Computed values

HSE06 predicts that In2Al2N3P (P3m1) has a cell volume per atom of 14.8 Å^3/atom.
vdW-DF-cx predicts that Mo2Ag2Cu (I4mm) has a cell volume per atom of 15.1 Å^3/atom.
r2SCAN predicts that Rb2CaCl2I2 (I4/mmm) (at a pressure of 3 GPa) has a cell volume per atom of 33.8 Å^3/atom.
r2SCAN gives Ag2CdVTe4 (I-42m) a cell volume per atom of 31.9 Å^3/atom.
SCAN+rVV10 gives CuInZrSe3 (P21/m) a cell volume per atom of 23.9 Å^3/atom.
GAM predicts that HgZn3STe3 (P3m1) (+1.6% biaxial strain in the (10-10) plane) has a cell volume per atom of 31.1 Å^3/atom.
PET-OMAD-S (machine-learned potential) predicts that Cs2Au2ZnHgTe4 (C222) has a cell volume per atom of 34.9 Å^3/atom.
optB88-vdW predicts that TaPt6Si4 (P-6m2) has a cell volume per atom of 15.6 Å^3/atom.
rev-vdW-DF2 predicts that HfSnSe4 (Cm) has a cell volume per atom of 26.5 Å^3/atom.
r2SCAN predicts that MnNi4 (I4/m) has a cell volume per atom of 11.1 Å^3/atom.
PBEsol gives Hf4W (I4/m) a cell volume per atom of 20.2 Å^3/atom.
PBEsol predicts that Au2Sn (P4/nmm) has a cell volume per atom of 20.0 Å^3/atom.
PBEsol gives MgGaAsO (Pca21) a cell volume per atom of 16.8 Å^3/atom.
LDA gives K3SeO4H (P-43m) a cell volume per atom of 18.0 Å^3/atom.
optB88-vdW predicts that YBS3 (C2/m) has a cell volume per atom of 18.1 Å^3/atom.
PBEsol+D3(BJ) predicts that AuCN (P6mm) has a cell volume per atom of 15.1 Å^3/atom.